DFT results

## hexagonal Cd(0001)/tetragonal AgGaS2(103) junction
r2SCAN+rVV10 results
minimum interfacial distance: 2.52 Å
interface dipole potential: -2.01 eV

## hexagonal Co(10-10)/rhombohedral KTbS2(10-11) junction
r2SCAN+rVV10 results
minimum interfacial distance: 2.23 Å
interface dipole potential: 1.98 eV

## C49 HfGe2(021)/monoclinic MgGeO3(110) junction
r2SCAN+rVV10 results
minimum interfacial distance: 2.16 Å
interface dipole potential: 0.744 eV

## orthorhombic CaCl2(100)/cubic Si(111) junction, lattice match 3
r2SCAN+rVV10 results
minimum interfacial distance: 2.19 Å

## Fm-3m CoSi2(110) on Cc Cu2GeSe3(010)
r2SCAN+rVV10 results
minimum interfacial distance: 2.32 Å
interface dipole potential: 0.119 eV

## rhombohedral Y2C(0001)/tetragonal InGaSb2(112) [zincblende (110)] junction
r2SCAN+rVV10 results
minimum interfacial distance: 2.88 Å
interface dipole potential: -0.310 eV

## Fm-3m Ag(110) on P-3m1 Ge2As2Te5(0001)
r2SCAN+rVV10 results
minimum interfacial distance: 2.74 Å
interface dipole potential: -0.00293 eV

## orthorhombic perovskite SrNbO3(101)/t-ZrO2(001) junction
r2SCAN+rVV10 results
minimum interfacial distance: 2.09 Å
interface dipole potential: -1.87 eV

## cubic NiAl(110)/tetragonal ZnSnP2(110) junction
r2SCAN+rVV10 results
minimum interfacial distance: 2.42 Å
interface dipole potential: 0.251 eV

## tetragonal TaO2(100)/λ-LaBO3(011) junction
r2SCAN+rVV10 results
minimum interfacial distance: 2.63 Å
interface dipole potential: 0.148 eV

## P21/m Pt6Si5(001) on F-43m BeS(110), fit 3
r2SCAN+rVV10 results
minimum interfacial distance: 2.20 Å
interface dipole potential: 0.265 eV

## tetragonal Ba2Nb5O9(001)/orthorhombic CsS(101) junction
r2SCAN+rVV10 results
minimum interfacial distance: 2.32 Å
interface dipole potential: 1.48 eV

## face-centered cubic Ag(111)/tetragonal Bi2O2Se(103) junction
r2SCAN+rVV10 results
minimum interfacial distance: 2.33 Å
interface dipole potential: 0.441 eV

## tetragonal TaRu(110)/orthorhombic AlO2H(100) junction
r2SCAN+rVV10 results
minimum interfacial distance: 2.02 Å
interface dipole potential: 1.96 eV

## cubic YSb(100)/orthorhombic RbO(001) junction
r2SCAN+rVV10 results
minimum interfacial distance: 3.74 Å
interface dipole potential: 2.76 eV

## cubic NiAl(110)/TiO2(100) (P4_2/mnm) junction
r2SCAN+rVV10 results
minimum interfacial distance: 1.81 Å
interface dipole potential: -0.522 eV

## α-Al(111)/trigonal SrMg2As2(0001) junction, lattice match 2
r2SCAN+rVV10 results
minimum interfacial distance: 2.58 Å
interface dipole potential: 0.679 eV

## cubic ZrN(100)/hexagonal MoSe2(0001) junction
r2SCAN+rVV10 results
minimum interfacial distance: 2.95 Å
interface dipole potential: -2.16 eV

## orthorhombic KAs(001)/cubic Si(111) junction
r2SCAN+rVV10 results
minimum interfacial distance: 2.61 Å

## cubic TiN(100)/rhombohedral RbTmO2(0001) junction
r2SCAN+rVV10 results
minimum interfacial distance: 3.57 Å
interface dipole potential: 1.38 eV

## face-centered cubic Pd(111)/rhombohedral InBO3(10-11) junction
r2SCAN+rVV10 results
minimum interfacial distance: 2.10 Å
interface dipole potential: 0.168 eV

## P6/mmm TaB2(10-12) on Pm-3m KZnF3(100)
r2SCAN+rVV10 results
minimum interfacial distance: 2.02 Å
interface dipole potential: -0.883 eV

## cubic ZrRu(110)/orthorhombic LaLuO3(100) junction
r2SCAN+rVV10 results
minimum interfacial distance: 2.02 Å
interface dipole potential: 1.23 eV

## face-centered cubic Au(111)/trigonal GaPO4(0001) junction
r2SCAN+rVV10 results
minimum interfacial distance: 2.30 Å

## orthorhombic Cs2S3(110)/cubic Si(111) junction
r2SCAN+rVV10 results
minimum interfacial distance: 2.22 Å

## face-centered cubic Ag(111)/trigonal BaMg2Bi2(0001) junction
r2SCAN+rVV10 results
minimum interfacial distance: 2.80 Å
interface dipole potential: 1.24 eV

## P63/mmc Re(0001) on Pca21 ZrO2(110)
r2SCAN+rVV10 results
minimum interfacial distance: 2.09 Å
interface dipole potential: 1.71 eV

## hexagonal TaB2(0001)/orthorhombic V2MoO8(010) junction
r2SCAN+rVV10 results
minimum interfacial distance: 1.94 Å
interface dipole potential: -1.95 eV

## face-centered cubic Au(100)/rhombohedral AgInO2(01-12) junction
r2SCAN+rVV10 results
minimum interfacial distance: 2.28 Å
interface dipole potential: 0.248 eV

## orthorhombic PdSi(011)/tetragonal ZnF2(101) junction
r2SCAN+rVV10 results
minimum interfacial distance: 1.64 Å
interface dipole potential: 0.418 eV

## bcc Cr(110)/monoclinic As2Te3(001) junction
r2SCAN+rVV10 results
minimum interfacial distance: 2.51 Å
interface dipole potential: 0.867 eV

## tetragonal Sn(110)/hexagonal NbAu2(10-10) junction
r2SCAN+rVV10 results
minimum interfacial distance: 2.67 Å